DFT results

[DFT (LDA)] palladium platinum germanide (PdPtGe) in P3m1, no. 156, (11-20) facet, film 6.1 angstroms in thickness (remark: doubtful: it includes the strain energy of another functional's geometry): surface formation energy = 1.78 J/m^2
[DFT-PBEsol] V-Mo-Fe compound V₅MoFe₄ in P4/mmm, no. 123, (110) facet, film 4.1 angstroms in thickness: DOS within ~0.2 eV of EF = 1.149 states/eV per atom, spin polarization near EF = -3.33 %, highest spin moment of any atom = 0.551 Bohr magnetons
[DFT-r2SCAN] Mg-Au-Ag compound Mg₂Au₃Ag₄ in C2/m, no. 12, (001) facet, film 8.1 angstroms in thickness: theoretical band gap = 0.00 eV
[DFT-HSE06] Au-Cu-Zn compound AuCu₂Zn, film, in (110) orientation,, film thickness ca. 9 Å, Miller indices {101} in the underlying tetragonal lattice, Hg substitution at the outermost Au positions (remark: doubtful): WF = 4.59 eV
[DFT-HSE06] W₂MoS₄Te₂, neutral molybdenum antisite on the tellurium site (next to 1 Mo and 2 W) in a sheet, 27-atom simulation cell (remark: doubtful): electron affinity (EA) = 3.22 eV
[vdW-DF-cx] La-Ru-Ir-Ga compound LaRuIrGa₂ in I-4m2, no. 119: DOS within ~0.2 eV of EF = 0.432 states/eV per atom
[M08-SO] W-Fe-Al compound W₂Fe₃Al₂ in R3m, no. 160: theoretical widest gap in the density of states around EF = 2.666 eV, theoretical gap between the highest occupied and lowest unoccupied levels = 2.666 eV
[DFT-r2SCAN] yttrium indium selenide (Y₅InSe₄) in I4/m, no. 87: DOS within ~0.2 eV of EF = 0.347 states/eV per atom
[DFT-HSE06] lanthanum nickel antimonide (La₄Ni₃Sb₈) in Fmm2, no. 42, neutral antimony vacancy defect (site 2 of 3), 30-atom simulation cell: DOS within ~0.4 eV of EF = 0.369 states/eV per atom
[rVV10] zirconium tin selenide (ZrSnSe₄) in Cmc2₁, no. 36, isolated sheet, thickness 1 layer: ionization energy = 5.19 eV
[DFT-r2SCAN] calcium bismuth arsenide (Ca₂BiAs) in P4/mmm, no. 123, neutral bismuth vacancy defect, 32-atom simulation cell: avg. 1NN radial relaxation around the defect (+ outward, − inward) = 0.022 Å, largest displacement of a host atom = 0.226 Å
[DFT-PBEsol] Ce₄Cu₄O₄TeS₃ in I4mm, no. 107: crystal density = 7.046 g/cm3, average nearest-neighbour interatomic distance = 2.361 Å, unit-cell edge length a = 5.526 Å, lattice constant c = 17.02 Å, Te–neighbour distance averaged over the 4 closest atoms = 2.599 Å, S–neighbour distance averaged over the 4 closest atoms = 2.387 Å